DFT results

r2SCAN+rVV10 shifted to the HSE06 gap predicts that Tb(OH)<sub>2</sub>Br (space group P2<sub>1</sub>/m) (remark: 4f levels left out) has a direct absorption edge (α = 1 μm⁻¹) of 5.97 eV, a computed blueshift of the absorption onset from the bandgap of 0.77 eV, a direct absorption edge (α = 10 μm⁻¹) of 6.32 eV, a direct optical absorption coefficient α at λ = 589 nm of 0.00 per μm and an ideal solar cell efficiency η (thickness L = 0.5 μm, direct absorption) of 0.0 %.
r2SCAN+rVV10 shifted to the HSE06 gap predicts that RbK2BiCl6 (space group R3) has a direct absorption edge (α = 1 μm⁻¹) of 5.22 eV, a computed blueshift of the absorption onset from the bandgap of 0.00 eV, a direct absorption edge (α = 10 μm⁻¹) of 5.28 eV, a direct optical absorption coefficient α at λ = 589 nm of 0.00 per μm and an ideal solar cell efficiency η (thickness L = 0.5 μm, direct absorption) of 0.0 %.
r2SCAN+rVV10 shifted to the HSE06 gap predicts that Sr4GeSe5 (space group I4) has a direct absorption edge (α = 1 μm⁻¹) of 3.30 eV, a computed blueshift of the absorption onset from the bandgap of 0.25 eV, a direct absorption edge (α = 10 μm⁻¹) of 3.33 eV, a direct optical absorption coefficient α at λ = 589 nm of 0.00 per μm and an ideal solar cell efficiency η (thickness L = 0.5 μm, direct absorption) of 2.1 %.
r2SCAN shifted to the HSE06 gap predicts that CsRb<sub>2</sub>Ga<sub>3</sub>F<sub>12</sub> (space group R-3m) has a direct absorption edge (α = 1 μm⁻¹) of 7.67 eV, a computed blueshift of the absorption onset from the bandgap of 0.08 eV, a direct absorption edge (α = 10 μm⁻¹) of 8.82 eV, a direct optical absorption coefficient α at λ = 589 nm of 0.00 per μm and an ideal solar cell efficiency η (thickness L = 0.5 μm, direct absorption) of 0.0 %.